DFT results

We ran B3LYP-D4/C-PCM with no outer waters on the triply charged cation [Ga(C₃H₃NS)(H₂O)₅]³⁺ in water (octahedral, singlet, ligand bound by 1 ring N; ligand, in any protonation state: thiazole) and found that its Ga–N(ring) bond length is 2.010 Å, its min. Ga–water bond length is 2.009 Å and its longest Ga–O(H2O) bond is 2.022 Å. When the [Ga(C₃H₄N₂)(OH)(H₂O)₄]2+ cation in aqueous media (octahedral, singlet, ligand bound by 1 ring N, protonated at ring N; ligand, in any protonation state: imidazole) is calculated with B3LYP-D4/C-PCM with no outer waters, the Ga–N(ring) bond length is 1.997 Å, the Ga–O(hydroxo) bond length is 1.857 Å, the min. Ga–water bond length is 2.075 Å and the longest Ga–O(H2O) bond is 2.087 Å. When the [Ga(C₂H₃N₃)(OH)(H₂O)₄]2+ cation in aqueous media (octahedral, singlet, ligand bound by 1 ring N, protonated at ring N; ligand, in any protonation state: 1,2,4-triazole) is calculated with B3LYP-D4/C-PCM with no outer waters, the Ga–N(ring) bond length is 2.038 Å, the Ga–O(hydroxo) bond length is 1.852 Å, the min. Ga–water bond length is 2.051 Å and the longest Ga–O(H2O) bond is 2.077 Å. We ran B3LYP-D4/C-PCM with no outer waters on the triply charged cation [Ga(C₅H₅N)(H₂O)₅]³⁺ in water (octahedral, singlet, ligand bound by 1 ring N; ligand, in any protonation state: pyridine) and found that its Ga–N(ring) bond length is 2.017 Å, its min. Ga–water bond length is 2.013 Å and its longest Ga–O(H2O) bond is 2.030 Å.